First-principles data

compound, space group, theory, remark, result
KGeI2Br, "P4/mmm, #123", AM05, -, shear modulus (Hill average) 11.81 GPa; Young's modulus (Hill average) 29.95 GPa; elastic constant C11 49.46 GPa; elastic constant C12 6.71 GPa; elastic constant C13 7.61 GPa
ordered ZnS0.75Se0.25, "Pm, #6", GGA-PBEsol, -, volume 20 Å³ per atom
Ca2HgH6, I4/mmm, LAK, doubtful: it includes the strain energy of another functional's geometry, formation energy -0.1 eV per atom
GaAsP2Te6, "R3, #146", DFT-LDA, doubtful: the gap is so narrow that the bands may be crossed or inverted, calculated smallest direct gap 0.294 eV